Calculated properties

formula & space group & system & theory & result & measured \\
\hline
In2Ga3AlP4Sb2 & Cm, no. 8 & - & PET-MAD-S 1.6 (machine-learned potential) & formation energy -0.32 eV per atom & - \\
Au8Ag & - & film with its surfaces parallel to the (110) planes, film thickness ~12 Å, {100}-oriented with respect to the parent cubic axes & HSEsol & density of states within about 0.2 eV of the Fermi level 0.265 states/eV per atom & - \\
rock-salt CaO & Fm-3m & Bi substituting for Ca, 1 in 16 & HSE06 hybrid DFT & theoretical widest gap near the Fermi level 3.905 eV; theoretical gap between filled and empty levels 0.000 eV; net spin moment of the cell 1 μB; largest spin moment on one atom 0.328 μB & undoped CaO (NaCl type, Fm-3m): band gap = 7.0 eV (approximate value) \\
HfVGe & Fmmm, no. 69 & - & LAK & theoretical band gap 0.00 eV & - \\